When AgFeSi<sub>2</sub>O<sub>6</sub> (C2/c) is calculated with r2SCAN+U, the hole mass (at 22° from the normal to the ab plane) is 3.1 m_e and the hole mass (at 2° from [10−1]) is 18 m_e.
We ran r2SCAN+rVV10 on RbKPoSe<sub>4</sub> (Cm) and found that its hole mass (along b) is 0.31 m_e, its hole mass (at 7° from the normal to the ab plane) is 0.67 m_e and its hole mass (at 7° from a) is 1.5 m_e.
We ran r2SCAN on GeSi (Pmma) and found that its hole mass (along a) is 0.13 m_e, its hole mass (along c) is 0.28 m_e and its hole mass (along b) is 0.72 m_e.
When CsRhMo<sub>2</sub>O<sub>8</sub> (P-3m1) is calculated with r2SCAN, the hole mass (in the ab plane) is 1.8 m_e.
When K<sub>2</sub>CuBr<sub>2</sub>Cl<sub>2</sub> (Cmmm) is calculated with r2SCAN+rVV10, the hole mass (along a) is 1.2 m_e and the hole mass (along b) is 3.0 m_e.
We ran r2SCAN+U on Ba<sub>2</sub>MnTaO<sub>6</sub> (I4/mmm) and found that its hole mass (in the ab plane) is 2.2 m_e and its hole mass (along c) is 0.33 m_e.
We ran r2SCAN+rVV10 on CsRbOsO<sub>4</sub> (I-4) and found that its hole mass (in the ab plane) is 15 m_e and its hole mass (along c) is 29 m_e.
When PuBr<sub>4</sub> (plutonium tetrabromide) (C2/c) is calculated with r2SCAN+rVV10, the hole mass (at 2° from [101]) is 1.3 m_e, the hole mass (along b) is 4.1 m_e and the hole mass (at 28° from the normal to the ab plane) is 30 m_e.
When Na<sub>3</sub>AlAs<sub>2</sub> (Ibam) is calculated with r2SCAN, the hole mass (along c) is 0.64 m_e, the hole mass (along a) is 2.7 m_e and the hole mass (along b) is 2.9 m_e.
When Zn<sub>2</sub>MnSe<sub>3</sub> (Cc) is calculated with r2SCAN, the hole mass (at 3° from a) is 1.1 m_e, the hole mass (along b) is 1.1 m_e and the hole mass (at 3° from the normal to the ab plane) is 2.8 m_e.
We ran r2SCAN on Li2In2SiS6 (Cc) and found that its hole mass (at 18° from a) is 1.2 m_e, its hole mass (along b) is 1.4 m_e and its hole mass (at 18° from the normal to the ab plane) is 2.3 m_e.
We ran r2SCAN+rVV10 on K<sub>2</sub>LiLaBr<sub>6</sub> (P2<sub>1</sub>/c) and found that its hole mass (at 14° from the normal to the ab plane) is 3.8 m_e, its hole mass (along b) is 11 m_e and its hole mass (at 14° from a) is 14 m_e.
When HgCr<sub>2</sub>O<sub>7</sub> (P3<sub>2</sub>) is calculated with r2SCAN+rVV10, the hole mass (in the ab plane) is 2.5 m_e and the hole mass (along c) is 13 m_e.
We ran r2SCAN on Ba<sub>2</sub>ZnMoN<sub>4</sub> (Pmmn) and found that its hole mass (along c) is 1.8 m_e, its hole mass (along b) is 2.9 m_e and its hole mass (along a) is 4.6 m_e.
We ran r2SCAN+rVV10 on Cd(SH)I (Pmn2<sub>1</sub>) and found that its hole mass (along a) is 0.35 m_e, its hole mass (along c) is 1.8 m_e and its hole mass (along b) is 4.3 m_e.
When BaMg<sub>2</sub>F<sub>6</sub> (P4/mmm) is calculated with r2SCAN, the hole mass (in the ab plane) is 22 m_e and the hole mass (along c) is 5.8 m_e.